Q: What does r²SCAN give for the (114) facet of NaBaSnTaO6 (space group P42/mmc)?
A: The surface energy γ is 1.70 J m-2.

Task: estimate the r²SCAN result for CuGa5S8 (copper gallium sulfide) (space group P-4).
Answer: average volume per atom 20.6 Å^3/atom

Q: What does HSE06+D3 give for Cd4(NO3)F7 (space group C2/m)?
A: The calculated VBM–CBM gap is 3.06 eV.

Task: estimate the r²SCAN result for W16Mo15Ru (space group Immm).
Answer: mass density 14.80 g/cc, E_hull (compound itself excluded from the hull) 33 meV per atom, cohesive energy 6.80 eV per atom and DOS at the Fermi level 0.62 per eV per atom